{"formula": "ordered NiGe0.5Si0.5", "sg": "No. 26", "xc": "GGA-PBEsol", "formation energy [eV per atom]": -0.47}
{"formula": "B4 Hf2 Nb1", "sg": "No. 71", "xc": "GGA-PBEsol", "formation energy [eV per atom]": -0.86}
{"formula": "Ir4 Ta3 Ti1", "sg": "No. 123", "xc": "r²SCAN", "formation energy [eV per atom]": -0.73}
{"formula": "Cd1 Pb4 S4 Te1", "sg": "No. 87", "xc": "TPSS", "remark": "doubtful: it includes the strain energy of another functional's geometry", "formation energy [eV per atom]": -0.49}
{"formula": "Mn2 N1 Rh1", "sg": "No. 187", "xc": "r²SCAN+rVV10", "remark": "doubtful: it includes the strain energy of another functional's geometry", "formation energy [eV per atom]": -0.12}
{"formula": "Pb2HgZnSe4", "sg": "Pm", "xc": "r²SCAN", "formation energy [eV per atom]": -0.50}
{"formula": "Ca1 Ge2 Mn2 Sc1", "sg": "No. 164", "xc": "AM05", "remark": "doubtful: it includes the strain energy of another functional's geometry", "formation energy [eV per atom]": -0.33}
{"formula": "Ag1 Br1 Cu1 I1", "sg": "No. 156", "xc": "HSE", "formation energy [eV per atom]": -0.51}